First-principles data

* Sr2IrCd (Cm): GGA-PBEsol shortest distance from Ir to its first shell of neighbours 2.647 Å, longest distance from Ir to its first shell of neighbours 2.647 Å
* orthorhombic AlAsO4 (aluminium arsenate) (Cmmm, #65): GGA-PBEsol transverse speed of sound in a polycrystal 5.351 km/s, elastic Debye temperature 847.1 K
* tetragonal AgIr7 (P4/mmm, #123), (110) biaxial strain, ε = -0.5%: PET-OMat-S (machine-learned potential) (remark: without LO-TO splitting) top optical phonon 199 cm-1
* orthorhombic InAl3N4 (Pmm2, #25): r²SCAN+D3(BJ)-ATM volume 11 Å³/atom
* tetragonal GdTeSe2O (P4/nmm, #129), [100]–[001] shear strain: +3.6%: HSE density of states within about 0.2 eV of the Fermi level 0.113 states/eV per atom, spin polarisation near the Fermi level 0.20 %, largest spin moment on one atom 6.943 μB, energy relative to the unstrained cell 1.729 meV/atom, shear stress 0.659 GPa
* NbRhSn half-Heusler: HSE theoretical smallest direct gap 1.568 eV
* tetragonal Ag2HgSe4 (I41/a, #88): rMS-RPBEl volume 25 Å³/atom
* L10 NbIr: HSE density of states within about 0.2 eV of the Fermi level 0.667 states/eV per atom, mean Fermi velocity 7.311 10⁵ m/s